DFT results

We ran GGA-PBEsol on In5GaAs3Sb3 (space group No. 156) and found that its formation energy is -0.10 eV/atom.